Relaxed structures from a DFT study of Rh(PF3)2 adsorbed on Rh(100)

They can include metastable forms and reference structures, such as a clean host or a free molecule. Learned potentials proposed many of the starting structures, and made any amorphous part.

A slab (F6P2Rh81), relaxed in rev-vdW-DF2 with the first 48 atoms held:
89
Lattice="10.7803 0 0 0 10.7803 0 0 0 25" pbc="T T F"
Rh 0 0 6
Rh 2.695 0 6
Rh 5.39 0 6
Rh 8.085 0 6
Rh 0 2.695 6
Rh 2.695 2.695 6
Rh 5.39 2.695 6
Rh 8.085 2.695 6
Rh 0 5.39 6
Rh 2.695 5.39 6
Rh 5.39 5.39 6
Rh 8.085 5.39 6
Rh 0 8.085 6
Rh 2.695 8.085 6
Rh 5.39 8.085 6
Rh 8.085 8.085 6
Rh 1.347 1.347 7.906
Rh 4.043 1.347 7.906
Rh 6.738 1.347 7.906
Rh 9.433 1.347 7.906
Rh 1.347 4.043 7.906
Rh 4.043 4.043 7.906
Rh 6.738 4.043 7.906
Rh 9.433 4.043 7.906
Rh 1.347 6.738 7.906
Rh 4.043 6.738 7.906
Rh 6.738 6.738 7.906
Rh 9.433 6.738 7.906
Rh 1.347 9.433 7.906
Rh 4.043 9.433 7.906
Rh 6.738 9.433 7.906
Rh 9.433 9.433 7.906
Rh 0 0 9.811
Rh 2.695 0 9.811
Rh 5.39 0 9.811
Rh 8.085 0 9.811
Rh 0 2.695 9.811
Rh 2.695 2.695 9.811
Rh 5.39 2.695 9.811
Rh 8.085 2.695 9.811
Rh 0 5.39 9.811
Rh 2.695 5.39 9.811
Rh 5.39 5.39 9.811
Rh 8.085 5.39 9.811
Rh 0 8.085 9.811
Rh 2.695 8.085 9.811
Rh 5.39 8.085 9.811
Rh 8.085 8.085 9.811
Rh 1.353 1.348 11.728
Rh 4.049 1.347 11.721
Rh 6.749 1.331 11.74
Rh 9.427 1.345 11.745
Rh 4.043 4.043 11.722
Rh 6.737 4.031 11.727
Rh 9.433 4.043 11.732
Rh 1.348 4.054 11.727
Rh 4.036 6.738 11.721
Rh 6.732 6.737 11.728
Rh 9.438 6.741 11.745
Rh 1.336 6.754 11.74
Rh 1.34 9.441 11.735
Rh 4.043 9.433 11.727
Rh 6.745 9.424 11.735
Rh 9.433 9.433 11.741
Rh 2.718 0.002 13.548
Rh 5.39 2.69 13.549
Rh 2.696 5.395 13.549
Rh 5.367 8.083 13.548
Rh 5.392 0.002 13.551
Rh 0.02 2.706 13.582
Rh 2.717 2.711 13.55
Rh 8.072 2.684 13.559
Rh 0.013 5.401 13.559
Rh 5.368 5.375 13.55
Rh 8.065 5.379 13.582
Rh 0.02 8.104 13.6
Rh 2.693 8.084 13.551
Rh 8.065 10.762 13.601
Rh 0.056 0.058 13.722
Rh 8.029 8.027 13.722
Rh 9.433 9.433 15.298
P 0.055 1.395 15.559
P 8.031 6.69 15.559
F 1.346 1.879 16.346
F 9.715 2.237 16.326
F 9.152 5.85 16.326
F 6.74 6.205 16.346
F 10.592 0.132 16.674
F 8.273 7.954 16.674

A slab (F6P2Rh81), relaxed in rev-vdW-DF2 with the first 48 atoms held:
89
Lattice="10.7803 0 0 0 10.7803 0 0 0 25" pbc="T T F"
Rh 0 0 6
Rh 2.695 0 6
Rh 5.39 0 6
Rh 8.085 0 6
Rh 0 2.695 6
Rh 2.695 2.695 6
Rh 5.39 2.695 6
Rh 8.085 2.695 6
Rh 0 5.39 6
Rh 2.695 5.39 6
Rh 5.39 5.39 6
Rh 8.085 5.39 6
Rh 0 8.085 6
Rh 2.695 8.085 6
Rh 5.39 8.085 6
Rh 8.085 8.085 6
Rh 1.347 1.347 7.906
Rh 4.043 1.347 7.906
Rh 6.738 1.347 7.906
Rh 9.433 1.347 7.906
Rh 1.347 4.043 7.906
Rh 4.043 4.043 7.906
Rh 6.738 4.043 7.906
Rh 9.433 4.043 7.906
Rh 1.347 6.738 7.906
Rh 4.043 6.738 7.906
Rh 6.738 6.738 7.906
Rh 9.433 6.738 7.906
Rh 1.347 9.433 7.906
Rh 4.043 9.433 7.906
Rh 6.738 9.433 7.906
Rh 9.433 9.433 7.906
Rh 0 0 9.811
Rh 2.695 0 9.811
Rh 5.39 0 9.811
Rh 8.085 0 9.811
Rh 0 2.695 9.811
Rh 2.695 2.695 9.811
Rh 5.39 2.695 9.811
Rh 8.085 2.695 9.811
Rh 0 5.39 9.811
Rh 2.695 5.39 9.811
Rh 5.39 5.39 9.811
Rh 8.085 5.39 9.811
Rh 0 8.085 9.811
Rh 2.695 8.085 9.811
Rh 5.39 8.085 9.811
Rh 8.085 8.085 9.811
Rh 1.351 1.349 11.736
Rh 4.046 1.345 11.723
Rh 6.742 1.348 11.725
Rh 9.443 1.358 11.74
Rh 4.041 4.036 11.731
Rh 6.744 4.043 11.731
Rh 9.44 4.049 11.748
Rh 1.34 4.054 11.748
Rh 1.351 6.736 11.747
Rh 4.036 6.728 11.735
Rh 6.73 6.738 11.725
Rh 9.417 6.747 11.722
Rh 1.349 9.434 11.735
Rh 4.04 9.429 11.727
Rh 6.739 9.432 11.724
Rh 9.429 9.442 11.73
Rh 5.398 2.685 13.55
Rh 8.083 0.005 13.554
Rh 10.778 0.005 13.557
Rh 2.724 2.667 13.594
Rh 8.083 2.692 13.556
Rh 10.767 2.679 13.592
Rh 2.729 5.391 13.598
Rh 5.39 5.391 13.552
Rh 8.063 5.394 13.553
Rh 2.709 8.091 13.556
Rh 5.389 8.088 13.554
Rh 8.064 8.097 13.553
Rh 10.76 8.087 13.584
Rh 2.707 10.776 13.55
Rh 5.396 10.774 13.553
Rh 10.743 5.433 13.691
Rh 1.397 3.962 15.358
P 10.702 6.675 15.562
F 9.426 7.277 16.3
F 1.076 7.472 16.325
F 2.37 1.095 16.629
P 2.541 2.667 16.657
F 4.12 2.726 16.698
F 0.027 5.438 16.691
F 2.298 2.861 18.209

A slab (F6P2Rh81), relaxed in rev-vdW-DF2 with the first 48 atoms held:
89
Lattice="10.7803 0 0 0 10.7803 0 0 0 25" pbc="T T F"
Rh 0 0 6
Rh 2.695 0 6
Rh 5.39 0 6
Rh 8.085 0 6
Rh 0 2.695 6
Rh 2.695 2.695 6
Rh 5.39 2.695 6
Rh 8.085 2.695 6
Rh 0 5.39 6
Rh 2.695 5.39 6
Rh 5.39 5.39 6
Rh 8.085 5.39 6
Rh 0 8.085 6
Rh 2.695 8.085 6
Rh 5.39 8.085 6
Rh 8.085 8.085 6
Rh 1.347 1.347 7.906
Rh 4.043 1.347 7.906
Rh 6.738 1.347 7.906
Rh 9.433 1.347 7.906
Rh 1.347 4.043 7.906
Rh 4.043 4.043 7.906
Rh 6.738 4.043 7.906
Rh 9.433 4.043 7.906
Rh 1.347 6.738 7.906
Rh 4.043 6.738 7.906
Rh 6.738 6.738 7.906
Rh 9.433 6.738 7.906
Rh 1.347 9.433 7.906
Rh 4.043 9.433 7.906
Rh 6.738 9.433 7.906
Rh 9.433 9.433 7.906
Rh 0 0 9.811
Rh 2.695 0 9.811
Rh 5.39 0 9.811
Rh 8.085 0 9.811
Rh 0 2.695 9.811
Rh 2.695 2.695 9.811
Rh 5.39 2.695 9.811
Rh 8.085 2.695 9.811
Rh 0 5.39 9.811
Rh 2.695 5.39 9.811
Rh 5.39 5.39 9.811
Rh 8.085 5.39 9.811
Rh 0 8.085 9.811
Rh 2.695 8.085 9.811
Rh 5.39 8.085 9.811
Rh 8.085 8.085 9.811
Rh 6.733 1.343 11.743
Rh 9.433 1.348 11.736
Rh 1.352 1.352 11.743
Rh 4.038 4.038 11.743
Rh 6.735 4.04 11.73
Rh 9.43 4.043 11.729
Rh 1.337 4.053 11.716
Rh 1.347 6.741 11.73
Rh 4.043 6.738 11.736
Rh 6.738 6.734 11.729
Rh 9.433 6.738 11.726
Rh 1.349 9.434 11.729
Rh 4.047 9.437 11.743
Rh 6.749 9.422 11.716
Rh 9.436 9.432 11.73
Rh 4.043 1.348 11.75
Rh 2.672 2.718 13.6
Rh 5.414 2.719 13.585
Rh 8.087 2.698 13.555
Rh 10.777 2.707 13.553
Rh 2.683 5.393 13.553
Rh 5.393 5.392 13.555
Rh 8.086 5.391 13.556
Rh 10.777 5.394 13.555
Rh -0.001 8.085 13.556
Rh 2.693 8.084 13.555
Rh 5.402 8.082 13.553
Rh 8.088 8.082 13.555
Rh 2.673 10.757 13.584
Rh 5.413 10.757 13.6
Rh 8.088 10.768 13.553
Rh 10.779 10.778 13.555
Rh 4.045 1.349 15.373
P 5.295 0.14 16.701
F 6.872 0.275 16.683
F 1.245 2.481 16.699
P 2.825 2.588 16.702
F 2.951 4.166 16.689
F 5.197 9.341 16.703
F 5.109 0.341 18.257
F 3.021 2.397 18.258

A slab (F6P2Rh81), relaxed in rev-vdW-DF2 with the first 48 atoms held:
89
Lattice="10.7803 0 0 0 10.7803 0 0 0 25" pbc="T T F"
Rh 0 0 6
Rh 2.695 0 6
Rh 5.39 0 6
Rh 8.085 0 6
Rh 0 2.695 6
Rh 2.695 2.695 6
Rh 5.39 2.695 6
Rh 8.085 2.695 6
Rh 0 5.39 6
Rh 2.695 5.39 6
Rh 5.39 5.39 6
Rh 8.085 5.39 6
Rh 0 8.085 6
Rh 2.695 8.085 6
Rh 5.39 8.085 6
Rh 8.085 8.085 6
Rh 1.347 1.347 7.906
Rh 4.043 1.347 7.906
Rh 6.738 1.347 7.906
Rh 9.433 1.347 7.906
Rh 1.347 4.043 7.906
Rh 4.043 4.043 7.906
Rh 6.738 4.043 7.906
Rh 9.433 4.043 7.906
Rh 1.347 6.738 7.906
Rh 4.043 6.738 7.906
Rh 6.738 6.738 7.906
Rh 9.433 6.738 7.906
Rh 1.347 9.433 7.906
Rh 4.043 9.433 7.906
Rh 6.738 9.433 7.906
Rh 9.433 9.433 7.906
Rh 0 0 9.811
Rh 2.695 0 9.811
Rh 5.39 0 9.811
Rh 8.085 0 9.811
Rh 0 2.695 9.811
Rh 2.695 2.695 9.811
Rh 5.39 2.695 9.811
Rh 8.085 2.695 9.811
Rh 0 5.39 9.811
Rh 2.695 5.39 9.811
Rh 5.39 5.39 9.811
Rh 8.085 5.39 9.811
Rh 0 8.085 9.811
Rh 2.695 8.085 9.811
Rh 5.39 8.085 9.811
Rh 8.085 8.085 9.811
Rh 1.352 1.343 11.743
Rh 6.741 1.348 11.729
Rh 9.435 1.346 11.73
Rh 4.054 1.358 11.716
Rh 1.348 4.043 11.736
Rh 4.043 4.046 11.73
Rh 6.738 4.043 11.726
Rh 9.432 4.039 11.729
Rh 1.343 6.742 11.743
Rh 4.04 6.74 11.73
Rh 6.734 6.737 11.729
Rh 9.422 6.727 11.716
Rh 4.038 9.437 11.743
Rh 6.738 9.433 11.736
Rh 9.437 9.428 11.743
Rh 1.347 9.433 11.75
Rh 2.718 0.023 13.6
Rh 5.394 0.012 13.553
Rh 8.083 0.003 13.555
Rh 10.757 0.023 13.585
Rh 2.707 2.698 13.553
Rh 5.394 2.699 13.554
Rh 8.085 2.696 13.556
Rh 10.778 2.697 13.555
Rh 2.698 5.388 13.555
Rh 5.391 5.39 13.556
Rh 8.082 5.387 13.554
Rh 10.768 5.387 13.553
Rh 2.718 8.062 13.585
Rh 5.392 8.083 13.555
Rh 8.082 8.073 13.553
Rh 10.757 8.062 13.6
Rh 1.348 9.432 15.373
F 2.46 1.46 16.692
F 0.246 6.619 16.689
P 0.124 8.197 16.701
F 9.325 8.307 16.694
F 4.155 10.546 16.695
P 2.576 10.662 16.701
F 0.318 8.389 18.256
F 2.381 10.469 18.257

A slab (F6P2Rh81), relaxed in rev-vdW-DF2 with the first 48 atoms held:
89
Lattice="10.7803 0 0 0 10.7803 0 0 0 25" pbc="T T F"
Rh 0 0 6
Rh 2.695 0 6
Rh 5.39 0 6
Rh 8.085 0 6
Rh 0 2.695 6
Rh 2.695 2.695 6
Rh 5.39 2.695 6
Rh 8.085 2.695 6
Rh 0 5.39 6
Rh 2.695 5.39 6
Rh 5.39 5.39 6
Rh 8.085 5.39 6
Rh 0 8.085 6
Rh 2.695 8.085 6
Rh 5.39 8.085 6
Rh 8.085 8.085 6
Rh 1.347 1.347 7.906
Rh 4.043 1.347 7.906
Rh 6.738 1.347 7.906
Rh 9.433 1.347 7.906
Rh 1.347 4.043 7.906
Rh 4.043 4.043 7.906
Rh 6.738 4.043 7.906
Rh 9.433 4.043 7.906
Rh 1.347 6.738 7.906
Rh 4.043 6.738 7.906
Rh 6.738 6.738 7.906
Rh 9.433 6.738 7.906
Rh 1.347 9.433 7.906
Rh 4.043 9.433 7.906
Rh 6.738 9.433 7.906
Rh 9.433 9.433 7.906
Rh 0 0 9.811
Rh 2.695 0 9.811
Rh 5.39 0 9.811
Rh 8.085 0 9.811
Rh 0 2.695 9.811
Rh 2.695 2.695 9.811
Rh 5.39 2.695 9.811
Rh 8.085 2.695 9.811
Rh 0 5.39 9.811
Rh 2.695 5.39 9.811
Rh 5.39 5.39 9.811
Rh 8.085 5.39 9.811
Rh 0 8.085 9.811
Rh 2.695 8.085 9.811
Rh 5.39 8.085 9.811
Rh 8.085 8.085 9.811
Rh 1.354 1.349 11.731
Rh 4.045 1.345 11.723
Rh 6.741 1.35 11.727
Rh 9.442 1.354 11.735
Rh 1.336 4.05 11.748
Rh 4.041 4.04 11.736
Rh 6.736 4.041 11.735
Rh 9.434 4.039 11.747
Rh 1.341 6.73 11.748
Rh 4.032 6.727 11.74
Rh 6.728 6.741 11.73
Rh 9.423 6.754 11.722
Rh 1.347 9.426 11.731
Rh 4.042 9.429 11.725
Rh 6.738 9.431 11.724
Rh 9.432 9.44 11.725
Rh -0.001 0 13.551
Rh 8.082 0.001 13.554
Rh 2.722 2.666 13.594
Rh 5.394 2.683 13.55
Rh 8.079 2.681 13.556
Rh 10.779 2.662 13.598
Rh 2.711 5.403 13.593
Rh 5.385 5.392 13.557
Rh 8.083 5.409 13.584
Rh 2.698 8.088 13.556
Rh 5.385 8.087 13.555
Rh 8.073 8.106 13.553
Rh 10.776 8.107 13.552
Rh 2.705 10.772 13.55
Rh 5.396 10.775 13.553
Rh 10.737 5.427 13.691
Rh 1.427 3.993 15.358
P 9.491 5.465 15.562
F 8.702 4.305 16.324
F 8.883 6.735 16.303
F 4.288 3.006 16.634
F 2.649 1.263 16.699
P 2.715 2.842 16.659
F 10.732 5.365 16.689
F 2.519 3.086 18.211
